Q: What does LDA give for a neutral Hf vacancy in Hf1 Ir1 Rh2 [P4/mmm] (supercell of 32 atoms)?
A: The DOS near E_F (about ±0.4 eV) is 0.916 states/eV per atom.

Task: estimate the mBEEF result for Hf5 Te4 [I4/m].
Answer: DOS near E_F (about ±0.4 eV) 0.562 states/eV per atom

Q: What does AM05 give for a Fe substitutional on Co (9-fold site) in Co2 Y6 Zn1 [Immm] (1/8 substitution)?
A: The DOS near E_F (about ±0.4 eV) is 1.107 states/eV per atom, the degree of spin polarisation around E_F is -6.09 %, the net spin magnetization integrated over the cell is 1.77 μB and the maximum site-projected spin moment is 1.445 μB.

Q: What does LDA (VWN) give for Ga2 Zr1 [Cmmm]?
A: The DOS near E_F (about ±0.4 eV) is 0.366 states/eV per atom.